DFT results

LAK run on (110)-oriented InSb-I surface, 6.9 Å slab (remark: doubtful: it includes the strain energy of another functional's geometry) finished: surface energy per unit area = 0.45 J m-2
GGA-PBE run on WMoSeSTe2, 2D slab finished: ΔHf = -0.41 eV atom⁻¹